Computed values

Within LDA, theta-TaN (space group No. 187) is found to have a formation energy of -1.57 eV per atom. As measured, TaN (phase not stated) has a formation enthalpy of -252 kJ/mol (298 K). Within GGA-PBEsol, InAlPSb (space group No. 25) is found to have a frequency of the lowest Γ-point optical mode (negative values denote imaginary frequencies) of 62.76 1/cm. Within PET-MAD-S 1.6 (machine-learned potential), cubic CsPbF3 (space group Pm-3m) (+0.75% uniaxial strain along [001]) is found to have an E_strain of 0.330 meV atom⁻¹ and a uniaxial stress σ (positive in tension) of 0.621 GPa. Within GGA-PBE, Sr2HgB2O6 (space group No. 166) (-2% biaxial strain in the (0001) plane) (remark: doubtful) is found to have a hole conductivity effective mass (directional harmonic mean) of 1.277 m₀. Within SevenNet-l3i5+D3(BJ) (machine-learned potential), anduoite (RuAs2) (+3% biaxial strain in the (001) plane) (remark: without LO-TO splitting) is found to have an ω_max(Γ) of 274 1/cm. TaMo3C4 (space group Pm-3m) was studied in rVV10, where its D(E) averaged from about 0.2 eV below to about 0.2 eV above E_F equals 0.582 states/eV per atom, its VRH shear modulus G equals 164.6 GPa, its Hill-averaged Young's modulus equals 420.2 GPa, its C11 equals 629.5 GPa, its C12 equals 155.4 GPa and its C44 equals 128.5 GPa. TaNbAl6 (space group No. 12) was studied in PET-OMat-S (machine-learned potential), where its frequency of the lowest Γ-point optical mode (negative values denote imaginary frequencies) equals 133.7 1/cm. LaFe3Sn2 (space group No. 191) (+1.6% biaxial strain in the (0001) plane, other dimensions held) was studied in GGA-PBE, where its D(E) averaged from about 0.2 eV below to about 0.2 eV above E_F equals 0.979 states/eV per atom, its degree of spin polarisation around E_F equals -19.24 %, its maximum site-projected spin moment equals 2.406 μB, its E_strain equals 5.707 meV atom⁻¹ and its mean in-plane normal stress in the tension-positive convention equals 3.010 GPa.